First-principles data

crystal	space group	case	method	remark	result
BaMgAuZn	R3m	-	LDA	-	average DOS within approximately ±0.2 eV of the Fermi level 0.528 states/eV per atom; mean carrier speed at the Fermi energy 5.923 10⁵ m/s
CaNbRh₂	P4/mmm	(110) slab, t_film = 6.7 Å	PBEsol	-	average DOS within approximately ±0.2 eV of the Fermi level 0.914 states/eV per atom
RhPtPd4	-	(001) film, about 13 Å thick (on the ordered crystal's own axes), with Ag for the outermost Pd	HSE12s	-	average DOS within approximately ±0.2 eV of the Fermi level 0.407 states/eV per atom; electron spin polarization in an energy window around E_F -54.69 %; highest spin magnetic moment among all atomic sites 1.796 μB
Fe₂CoB₂	P4/mbm	(101) slab, t_film = 7.6 Å	PBEsol	-	average DOS within approximately ±0.2 eV of the Fermi level 0.959 states/eV per atom; electron spin polarization in an energy window around E_F -35.24 %; highest spin magnetic moment among all atomic sites 2.187 μB
Ta₅Mo₃	C2/m	-	HISS	-	average DOS within approximately ±0.2 eV of the Fermi level 0.637 states/eV per atom
Pd₃Cu	P6₃/mmc	(0001) slab, t_film = 4.4 Å	PBEsol	doubtful	average DOS within approximately ±0.2 eV of the Fermi level 1.391 states/eV per atom
GaAlBi2	R3m	(11-20) surface, 6.7 Å film	N12	-	average DOS within approximately ±0.2 eV of the Fermi level 0.161 states/eV per atom
Ta3Mo	Immm	(010) surface, 4.6 Å film	HSE06	-	average DOS within approximately ±0.2 eV of the Fermi level 1.052 states/eV per atom
HfAg	-	slab cut parallel to the (001) plane, ~13 Å thick	v2-sregTM	-	average DOS within approximately ±0.2 eV of the Fermi level 0.898 states/eV per atom
Ag	Fm-3m	(311) surface, 7.3 Å film	HSE06	-	average DOS within approximately ±0.2 eV of the Fermi level 0.222 states/eV per atom
Ti5Si	Cmmm	-	r2SCAN	-	average DOS within approximately ±0.2 eV of the Fermi level 0.985 states/eV per atom
NbW₄	C2/m	(110) slab, t_film = 4.2 Å	r2SCAN	-	average DOS within approximately ±0.2 eV of the Fermi level 0.895 states/eV per atom